* praseodymium diarsenide (P21/c, No. 14): r2SCAN electron density-of-states effective mass 0.97 m0, effective density of states in the conduction band at 300 K 2.4e+19 per cm³, energy difference between the first and second conduction bands 0.00 eV, hole effective mass mp* 0.38 m0, m*_DOS,h 0.71 m0, effective valence band density of states (300 K) 1.5e+19 per cm³
* Cs2TaCl4F2 (C2/m, No. 12): r2SCAN+rVV10 electron density-of-states effective mass 9.9 m0, effective density of states in the conduction band at 300 K 7.8e+20 per cm³, CB1–CB2 separation within the CBM spin channel 0.01 eV, m*_DOS,h 13 m0, effective valence band density of states (300 K) 1.2e+21 per cm³
* sodium iron hydride Na4FeH6 (P4/mnc, No. 128): r2SCAN electron density-of-states effective mass 1.4 m0, effective density of states in the conduction band at 300 K 4.1e+19 per cm³, energy difference between the first and second conduction bands 0.00 eV, hole effective mass mp* 20 m0, m*_DOS,h 29 m0, effective valence band density of states (300 K) 4e+21 per cm³
* sodium manganese fluoride Na2MnF4 (Pbam, No. 55): r2SCAN+U electron density-of-states effective mass 0.58 m0, effective density of states in the conduction band at 300 K 1.1e+19 per cm³, CB1–CB2 separation within the CBM spin channel 1.15 eV, hole effective mass mp* 33 m0, m*_DOS,h 18 m0, effective valence band density of states (300 K) 2e+21 per cm³
* cubic perovskite rubidium lead trichloride (Pm-3m, No. 221): r2SCAN+rVV10 electron density-of-states effective mass 0.97 m0, effective density of states in the conduction band at 300 K 2.4e+19 per cm³, energy difference between the first and second conduction bands 0.00 eV, hole effective mass mp* 0.21 m0, m*_DOS,h 0.20 m0, effective valence band density of states (300 K) 2.3e+18 per cm³
* C10H10N4O6Zn (P21/c, No. 14): r2SCAN+rVV10 electron density-of-states effective mass 4.2 m0, effective density of states in the conduction band at 300 K 2.2e+20 per cm³, energy difference between the first and second conduction bands 0.00 eV, hole effective mass mp* 26 m0, m*_DOS,h 18 m0, effective valence band density of states (300 K) 1.9e+21 per cm³
* AgPtInO4 (Imma): r2SCAN electron density-of-states effective mass 0.48 m0, effective density of states in the conduction band at 300 K 8.3e+18 per cm³, energy difference between the first and second conduction bands 1.03 eV, hole effective mass mp* 1.6 m0, m*_DOS,h 4.3 m0, effective valence band density of states (300 K) 2.2e+20 per cm³
* Ni2Fe3W(PO4)6 (R3, No. 146): r2SCAN+U electron density-of-states effective mass 13 m0, effective density of states in the conduction band at 300 K 1.2e+21 per cm³, CB1–CB2 separation within the CBM spin channel 0.00 eV, exchange splitting between the conduction band minima of the two spin channels 0.21 eV, m*_DOS,h 17 m0, effective valence band density of states (300 K) 1.8e+21 per cm³